Simulation summary

| Crystal | Space group | Theory | Remark | Density [g/cc] | Mean NN distance [Å] | c lattice constant [Å] | Mean Cd-site bond distance (CN = 2) [Å] |
|---|---|---|---|---|---|---|---|
| tetragonal Pb₂CoCdO₄ | P4/mmm | PBEsol | doubtful | 8.909 | 2.142 | 8.365 | 2.094 |